Simulation summary

ZnAgIn2 in P4mm was studied in GGA-PBEsol (remark: doubtful: the cell is unstable against strain in DFT), where its elastic stiffness constant C11 equals 81.31 GPa, its elastic stiffness constant C12 equals 44.49 GPa, its elastic stiffness constant C13 equals 46.64 GPa, its elastic stiffness constant C33 equals 87.21 GPa and its elastic stiffness constant C44 equals -16.35 GPa.